Compound  Symmetry  Method  Sommerfeld coefficient [mJ/(mol K²)]
AuCdSb  F-43m  PBEsol with the coupling to phonons  2.76
PtTl2  I4/mcm  PBEsol with the coupling to phonons  4.29
Sc3ZrIn2N2  P3m1  PBEsol with the coupling to phonons  11.85
Ba2Al2GeSi  P-6m2  PBEsol with the coupling to phonons  17.15
BaCu2  P6/mmm  PBEsol with the coupling to phonons  3.62
NaBa2O  Cmme  PBEsol with the coupling to phonons  5.32
Ac2BiTe  R-3m  PBEsol with the coupling to phonons  4.90
GaBr  P-3m1  PBEsol with the coupling to phonons  1.70
Zr2TiMoGe2  Immm  PBEsol with the coupling to phonons  8.77
AcC2  I4/mmm  PBEsol with the coupling to phonons  3.31
ZrSiS  R-3m  PBEsol with the coupling to phonons  3.54
Ac2PdPt  Amm2  PBEsol with the coupling to phonons  7.50
Li2IrAl  F-43m  PBEsol with the coupling to phonons  3.31
CoRuAl2  Fm-3m  PBEsol with the coupling to phonons  6.29
MoGaB  Cmcm  PBEsol with the coupling to phonons  2.06
Th2SnTe  R-3m  PBEsol with the coupling to phonons  9.81
RhBe  Pm-3m  PBEsol with the coupling to phonons  4.65
LuPdZn  P-62m  PBEsol with the coupling to phonons  8.34
cuprostibite (Cu2Sb)  -  PBEsol with the coupling to phonons  2.71
D019 MoRh3  -  PBEsol with the coupling to phonons  11.32
RaBaPb2  Amm2  PBEsol with the coupling to phonons  3.99
NiAs-type TiAs  P63/mmc  PBEsol with the coupling to phonons  5.39
BaAlSi  P63/mmc  PBEsol with the coupling to phonons  5.94
LuRu  Pm-3m  PBEsol with the coupling to phonons  6.37
anti-NiAs-type MoH  -  PBEsol with the coupling to phonons  2.76
MoReBe4  F-43m  PBEsol with the coupling to phonons  2.76
LiBe2P2  P-3m1  PBEsol with the coupling to phonons  6.00
CuAlSi  F-43m  PBEsol with the coupling to phonons  2.19
ScTiMo2C4  P-3m1  PBEsol with the coupling to phonons  20.72
Li3Sc3Ge2As  P-62m  PBEsol with the coupling to phonons  31.89
La4Lu  Immm  PBEsol with the coupling to phonons  41.90
Pb2InSnTe4  R-3m  PBEsol with the coupling to phonons  13.68